First-principles data

Tl3RuBr6 in P21/c, no. 14 by r2SCAN+rVV10 → Ru local moment 0.75 μB